Simulation summary

Within dielectric-dependent PBE0, amorphous Y0.7Si0.3O1.65 on GaN (remark: a learned potential made the glass) is found to have a calculated E_g (insulator) of 6.551 eV.